Computed values

Crystal & Space group & Case & Theory & Remark & Substitutional energy [eV] \\
\hline
alpha-Ta & - & substitutional Cu (CuTa), 1 in 32 & PET-OMat-S (machine-learned potential) & - & 0.64 \\
PbSnSSe & Cm, No. 8 & P substituting for Se (PSe) (next to 2 Pb and 3 Sn), 1 in 6 & SevenNet-0 (machine-learned potential) & doubtful: it includes the strain energy of another functional's geometry & 1.04 \\
AgTl$_{2}$AsSe$_{4}$ & P1, No. 1 & Pb substituting for Ag (PbAg), 1 in 4 & MS0 & doubtful: it includes the strain energy of another functional's geometry & 0.25 \\
Zr$_{3}$IrRhAuZn$_{3}$ & P3, No. 143 & Li substituting for Zn (LiZn), 1 in 9 & DFT (PBEsol) & - & 0.53 \\
alpha-Nb$_{2}$C & Pnma, No. 62 & W substituting for Nb (WNb) (site 2 of 2), 1 in 16 & r2SCAN meta-GGA & - & 0.61 \\
Ge5Si3C6 & Cm & Al substituting for Ge (site 5 of 5), 1 in 20 & PET-OMat-S (machine-learned potential) & - & -0.16 \\
HfTiTe4 & Imma & Sc substituting for Hf, 1 in 4 & DFT (PBEsol) & - & -0.57 \\
SrCu$_{2}$GeSe$_{4}$ & Ama2, No. 40 & Bi substituting for Ge (BiGe), 1 in 4 & r2SCAN+D3(BJ)+SOC & - & 1.33 \\
Pb4CdSe2Te3 & Cm & S substituting for Se (next to 3 Cd and 3 Pb), 1 in 6 & DFT (PBEsol) & - & 0.06 \\
Fe2Si & P-3m1 & Cu substituting for Fe (next to 3 Fe and 5 Si), 1 in 24 & r2SCAN meta-GGA & doubtful: it includes the strain energy of another functional's geometry & 0.96 \\
Ba$_{2}$Mg$_{2}$Ga & P-1, No. 2 & Si substituting for Ga (SiGa), 1 in 6 & PET-MAD-S 1.6 (machine-learned potential) & - & 0.14 \\
MnFe$_{3}$B$_{4}$ & Pmm2, No. 25 & Zn substituting for Fe (ZnFe) (site 3 of 3), 1 in 12 & HSE06 hybrid DFT & doubtful: it includes the strain energy of another functional's geometry & 2.44 \\
sulvanite-type Cu$_{3}$TaTe$_{4}$ & - & Se substituting for Te (SeTe), 1 in 16 & PET-MAD-S 1.6 (machine-learned potential) & - & -0.51 \\
HfCo$_{4}$Ag & F-43m, No. 216 & Rh substituting for Co (RhCo), 1 in 16 & DFT (PBEsol) & - & -0.17 \\
VPt$_{3}$Se$_{5}$Te$_{3}$ & P3m1, No. 156 & Sb substituting for Te (Sb$_{\mathrm{Te}}$) (site 2 of 3), 1 in 9 & rVV10 & - & 0.09 \\
MgTiRh$_{4}$Zn$_{2}$ & P4/mmm, No. 123 & Al substituting for Zn (AlZn) (site 1 of 2), 1 in 8 & PET-MAD-S 1.6 (machine-learned potential) & - & -1.69 \\
Pt$_{2}$CuAl & P4/mmm, No. 123 & Hg substituting for Al (HgAl), 1 in 8 & DFT (PBEsol) & - & 2.58 \\
full-Heusler MnCo$_{2}$Al & - & As substituting for Al (AsAl), 1 in 8 & DFT (PBEsol) & - & 0.27 \\
TiNb2C2 & C2/c & Ag substituting for Ti, 1 in 6 & HSE06 hybrid DFT & - & 4.59 \\
Sc$_{5}$SbSe$_{4}$ & C2/m, No. 12 & Te substituting for Se (TeSe) (site 1 of 2), 1 in 12 & r2SCAN meta-GGA & - & 1.04 \\
2H-NbSe$_{2}$ & P6$_{3}$/mmc, No. 194 & Te substituting for Se (TeSe), 1 in 16 & r2SCAN+D3(BJ) & doubtful: the cells may differ in a second way, such as a distortion that only some of them made, so their differences needn't come from the stated change & 0.64 \\
Ba6Ni5O15 & R32 & Pd substituting for Ni (site 2 of 3), 1 in 5 & DFT (PBEsol) & - & 0.80 \\
T′-phase La$_{2}$CuO$_{4}$ & - & W substituting for La (WLa), 1 in 10 & DFT (PBEsol) & - & 4.19 \\
BiSeI & Pnma, No. 62 & Te substituting for I (TeI), 1 in 8 & DFT (PBEsol) & - & 1.71 \\
BaY$_{2}$O$_{4}$ & Fd-3m, No. 227 & Rb substituting for Ba (RbBa), 1 in 8 & PET-OMat-S (machine-learned potential) & - & 3.35 \\
TaNbSi & Fmmm, No. 69 & Zr substituting for Ta (ZrTa), 1 in 12 & DFT (PBEsol) & - & -0.20 \\
HfZr$_{7}$N$_{8}$ & C2/m, No. 12 & F substituting for N (FN) (site 4 of 4), 1 in 24 & r2SCAN meta-GGA & - & 0.45 \\
akimotoite (MgSiO3) & R-3 & Ti substituting for Si, 1 in 14 & HSE06 hybrid DFT & doubtful: it includes the strain energy of another functional's geometry & -0.79 \\
Ru2B3 & P63/mmc & Pd substituting for Ru, 1 in 16 & r2SCAN meta-GGA & - & 2.10 \\
CsRb$_{2}$YI$_{6}$ & R3, No. 146 & Br substituting for I (BrI) (site 1 of 2), 1 in 18 & PET-OMat-S (machine-learned potential) & - & -0.65 \\
ScAu$_{5}$ & P-62m, No. 189 & Cd substituting for Au (CdAu) (next to 10 Au and 2 Sc), 1 in 30 & MS-B86bl & doubtful: it includes the strain energy of another functional's geometry & -0.25 \\
MgSc3Ir2 & P4/mmm & Cd substituting for Mg, 1 in 4 & HSE06 hybrid DFT & - & -0.43 \\